[r2SCAN] monoclinic HfO₂ (No. 14), Mg_{Hf}–Va_{O} pair, charge state 0, at the O site coordinated by 3 Hf at 2.04–2.14 Å (remark: such values missed their lab check): initial-state O 1s BE shift vs. pristine bulk (one atom at 3.1 Å from the defect center, lower-valued of 2 distinct environments there) = -0.51 eV, initial-state O 1s core-level binding energy shift relative to the pristine crystal for an atom 3.1 Å from the defect center (higher value of 2 inequivalent site types at that distance) = 0.03 eV, initial-state O 1s BE shift vs. pristine bulk (one atom at 3.2 Å from the defect center, lower-valued of 2 distinct environments there) = 0.23 eV, initial-state O 1s core-level binding energy shift relative to the pristine crystal for an atom 3.2 Å from the defect center (higher value of 2 inequivalent site types at that distance) = 0.56 eV, initial-state shift in O 1s core-electron binding energy (ΔCEBE) from its perfect-crystal value, for a single atom 3.3 Å from the defect center = 0.04 eV, initial-state shift in O 1s core-electron binding energy (ΔCEBE) from its perfect-crystal value, for a single atom 5.2 Å from the defect center = 0.49 eV
[transition-state theory on HSE06-D3(BJ)//r2SCAN+rVV10] a-TiO₂ slab with 4.1 surface OH per nm², reaction C4H9S* + H2O → BuSH + OH* at a full inhibitor layer of butanethiol (bound by BuSH + OH* → C4H9S* + H2O; 2.7 per nm²), surface cell area 1.46 nm², p = 10 Pa (remark: r2SCAN+rVV10 missed its lab check on layers' densities and losses; one patch of a glass that a learned potential made; the loss may only thin the layer): log10 of the net rate per site in s⁻¹ at 150 °C, ignoring competing reactions = 2.7, log10 of the net rate per site in s⁻¹ at 250 °C, ignoring competing reactions = 2.5, log10 of the net rate per site in s⁻¹ at 350 °C, ignoring competing reactions = 2.3, log10 of the net rate per site in s⁻¹ at 450 °C, ignoring competing reactions = 2.1
[r2SCAN] F_O in amorphous Ga-Zn oxide (Ga:Zn = 1:1), at an O site with original bond lengths of 1.80 and 1.83 Å (Ga–O) and 1.95 Å (Zn–O), EF at the CBM, relative to ½F₂ and ½O₂ (remark: a learned potential made the glass; not checked against measurements; one site in one model; in a larger cell the conduction band may take its electrons): E_form, charge state -1 = 0.81 eV
[scalar-relativistic LDA] Ga–Te pair (neutral atoms, isolated), lowest electronic state found, relative to the separated-atom limit (remark: not checked against measurements): interatomic potential at 1.4 Å = 26.89 eV, interatomic potential at 1.5 Å = 16.32 eV, interatomic potential at 1.6 Å = 9.209 eV, interatomic potential at 1.8 Å = 1.223 eV, interatomic potential at 2 Å = -2.208 eV, interatomic potential at 2.2 Å = -3.451 eV
[PBEsol + Landauer transport] W at the Σ13(510)[001] symmetric tilt GB in bcc Mo, sitting substitutionally on Mo positions, solute excess counted as 3.95 solute atoms per nm² (remark: the same calculation in r2SCAN missed its lab check on pure metals' clean boundaries; the solute hardly binds there; the solute's site lies off the boundary plane; may not be converged): ΔRA relative to the clean boundary = 0.023 fΩ m², specific resistance = 0.583 fΩ m², average probability of electron reflection = 42.6 %, Landauer G/A = 0.7306 ×10¹⁵ S/m²
[r2SCAN+rVV10] dimerized Si(100) slab (2×1 reconstruction, one terminal H per dimer atom), gain peak (mostly the bend of CH bonded to two C and Ru) in the infrared difference spectrum (after less before, reacting groups only, field normal to the surface, 20 cm-1 line width) of the step Si-H* + RuCp2 → Si-Ru(C5H5)* + CpH, A_cell = 1.2 nm² (remark: not checked against measurements; this method's intensities are noisy on Si and Ge, and weak ones by twofold or more; the product may have lower forms): gain in integrated IR intensity per cell, taken as that of one line of matching height = 2.5 km/mol
[r2SCAN+rVV10] RhAl/Hf₀.₅Zr₀.₅O₂/RhAl capacitor (polar Pca2_1 (001) film, (110) electrodes, short-circuited), 8 cation planes thick, ordered alloy, CsCl-type RhAl strained to fit the film, abrupt single-domain model, polarization counted from cubic fluorite, polarized from bottom to top, with one O vacancy in the outermost layer at the top interface, one per 79 Å², neutral cell, planes counted from the interface that the polarization points away from (remark: not checked against measurements): Bader charge averaged over the cations in cation plane 7 = 2.66 e, Bader charge averaged over the cations in cation plane 8 = 2.35 e
[HSE06 on r2SCAN geometries] amorphous indium gallium oxide with an atomic In:Ga ratio of 1:1, O atom (bonded to 1 In and 2 Ga at 1.84 to 2.32 Å), non-defective cell, melt-quench realization 3 (remark: such values missed their lab check; a learned potential made the glass): NQCC C_Q for ¹⁷O = 5.51 MHz
[PBEsol on HSE06 geometries] wurtzite GaN (No. 186), Fe_{Ga}–Va_{Ga} pair, charge -2, spin 3, about C1 symmetry, nucleus: Ga with 4 N at 1.93 to 1.95 Å, 3.21 Å from the atom with the most spin (remark: not a gapped ground state in this method; the isotropic part lacks core polarization): Fermi contact term for ⁶⁹Ga = 9.59 MHz, anisotropic part (A∥ − a_iso)/2 of the ⁶⁹Ga hyperfine interaction = 0.75 MHz
[r2SCAN] alpha-Al2O3 (R-3c), Cd on Al's site, charge -1: d(Cd–O) for the 3 closest O atoms = 2.06 Å, k_stretch(Cd–O) for the 3 nearest O atoms = 13.2 eV/Å², 4th to 6th shortest Cd–O interatomic distance = 2.32 Å, radial spring constant between cadmium and the 4th to 6th closest oxygen atoms = 3.5 eV/Å²
[r2SCAN] Sc/V co-substituted Pca2₁ ZrO₂ (Sc on 3.12% of cation sites, V on 3.12% of cation sites), cell and ions relaxed to zero stress, single Zr₃₀ScVO₆₄ SQS cell, single-domain state, 1 along the long axis, 3 along P measured from the fluorite phase (remark: not checked against measurements): piezoelectric modulus d33 = -1.9 pm/V, piezoelectric modulus d31 = -6.4 pm/V, piezoelectric modulus d32 = -2.9 pm/V, piezoelectric modulus d15 = -6.9 pm/V, piezoelectric modulus d24 = 9.1 pm/V, d33,f piezo coefficient of a clamped thin film (c-axis direction) = -4.30 pm/V
[rev-vdW-DF2] substitutional Co on the W site next to S vacancy in freestanding 2H-WS₂ monolayer: stable charge state at midgap Fermi level = 0.00 e